2H-aluminium phosphide; DFT-PBEsol (remark: without LO-TO splitting); ω_max(Γ): 434 cm-1
Cd6SeSTe4 (P3); Stillinger-Weber (force field); volume per atom: 31.2 Å3/atom
In₂ScY₃N₆ (Pmmm, #47), (001) plane strained biaxially by +3%, remaining dimensions unchanged; DFT-r2SCAN; avg. NN distance rNN: 2.411 angstrom; shortest N–neighbor distance in the first coordination shell: 2.354 angstrom; largest N–ligand distance in the first coordination shell: 2.474 angstrom
ordered MoS₀.₅Se₁.₅ (P3m1, #156); HSE06@PBE; theoretical bandgap energy: 1.25 eV
nickel monosilicide (NiSi) (Pmmn, #59), uniaxial strain ∥ [001]: -1.5%; DFT-r2SCAN; softest optical mode frequency at q = 0 (negative if unstable): 188.0 cm-1
zinc blende gallium(III) nitride (F-43m, #216), at 10 GPa; DFT-PBE (remark: doubtful: it includes the strain energy of another functional's geometry); ΔH relative to P63/mmc: -218.3 meV per atom
PdCo₃Fe₄ (Im-3m, #229), ε = +3% along [111], all other strain components zero; EAM (force field); elastic strain energy: 10.11 meV per atom; σ (uniaxial, tension positive): 8.625 GPa
rock-salt GeC (Fm-3m); DFT-r2SCAN (remark: without LO-TO splitting); ω_max(Γ): 158 cm-1